r2SCAN run on Ge at the Σ13 (31-40)[0001] symmetric tilt grain boundary in hcp Ru, one solute atom per 0.83 nm² (remark: only its sign was checked against measurements; the host has moments that may be an artifact) finished: Rice-Wang change in the work of separation per solute atom (negative if embrittling) (solute at its most stable site on either fracture surface) = -1.13 eV, change in the work of separation per area (solute at its most stable site on either fracture surface) = -0.22 J/m²
RPBE run on Mo_Co at the Si-terminated CoSi2(111)/β-Si3N4(0001) coincidence interface, one solute atom per 0.49 nm², matched at 4:1 surface cells, rotated by 0°, Si3N4 strained by -1.2% and -1.2% (remark: the same calculation in r2SCAN missed its lab check; an idealized interface, with no sites tried inside the Si3N4; depends on the coverage, as the cell is narrow; the fracture surfaces are metastable) finished: Rice-Wang change in the work of separation per solute atom (negative if embrittling) (solute on the CoSi2 fracture surface) = 0.40 eV